With PBEsol ΔSCF on r²SCAN+rVV10 geometries, we obtain for a surface W atom (bonded to 10 W, and to 2 C and Mg of the adsorbate; 0.2 Å above the adsorbate-free surface's top heavy atom; one of 2 alike) beside intact adsorbed MgCp2 on adsorbate-free W(110) (surface coverage 0.88 nm⁻²) (remark: its lab check passed, but had no case like this; partly dissociated, with a bond stretched by over 18%) a W 4f7/2 binding energy (referenced to the Fermi level, calibrated to one measured line) of 31.29 eV and a binding energy offset of the tungsten 4f7/2 photoemission peak from the substrate's own peak of -0.10 eV.